r²SCAN run on K₂Cu₉S₆ (space group #5) finished: mass per unit volume = 4.87 g/cm³, energy of cohesion = 3.66 eV/atom, N(E_F) = 0.42 per eV per atom
r2SCAN+rVV10 run on NaAlPo₂ (space group #140) finished: mass per unit volume = 6.28 g/cm³, energy above the convex hull of competing phases = -32 meV/atom, energy of cohesion = 3.02 eV/atom
r²SCAN run on CaTc₃Co₃P₄ (space group #187) finished: mass per unit volume = 7.38 g/cm³, energy above the convex hull of competing phases = 26 meV/atom, energy of cohesion = 5.08 eV/atom, N(E_F) = 0.36 per eV per atom
r2SCAN+rVV10 run on GeTe (space group #166) finished: mass per unit volume = 4.80 g/cm³, energy of cohesion = 3.22 eV/atom [lab value: GeTe (R3m): density 6.14 g/cm³, cohesive energy 589 kJ/mol (heats of formation)]
r2SCAN+rVV10 run on CaPdH₂ (space group #123) finished: mass per unit volume = 5.21 g/cm³, energy above the convex hull of competing phases = 16 meV/atom, energy of cohesion = 3.45 eV/atom, N(E_F) = 0.25 per eV per atom
r²SCAN run on CsAlTiO₄ (space group #216) finished: mass per unit volume = 3.27 g/cm³, energy above the convex hull of competing phases = 6 meV/atom, energy of cohesion = 5.97 eV/atom
r2SCAN+rVV10 run on Sn₂Bi₄TeSe (space group #160) finished: mass per unit volume = 8.13 g/cm³, energy of cohesion = 2.94 eV/atom, N(E_F) = 0.029 per eV per atom
r²SCAN run on CaAgSF (space group Ibca) finished: mass per unit volume = 4.78 g/cm³, energy of cohesion = 4.42 eV/atom
r2SCAN+rVV10 run on AlB2-type ThAl₂ finished: mass per unit volume = 6.80 g/cm³, energy of cohesion = 5.13 eV/atom, N(E_F) = 0.156 per eV per atom [lab value: density 6.822 g/cm³ (X-ray density)]
r2SCAN+rVV10 run on half-Heusler MgPtSb (space group #216) finished: mass per unit volume = 9.19 g/cm³, energy above the convex hull of competing phases = -92 meV/atom, energy of cohesion = 4.34 eV/atom, N(E_F) = 0.40 per eV per atom
r²SCAN run on TiAl₂ (space group #141) finished: mass per unit volume = 3.59 g/cm³, energy above the convex hull of competing phases = -20 meV/atom, energy of cohesion = 4.43 eV/atom, N(E_F) = 0.33 per eV per atom [lab value: density 3.512 g/cm³ (X-ray density)]
r²SCAN run on CaLaMg₂Si₂ (space group #99) finished: mass per unit volume = 3.30 g/cm³, energy above the convex hull of competing phases = 54 meV/atom, energy of cohesion = 3.63 eV/atom, N(E_F) = 0.41 per eV per atom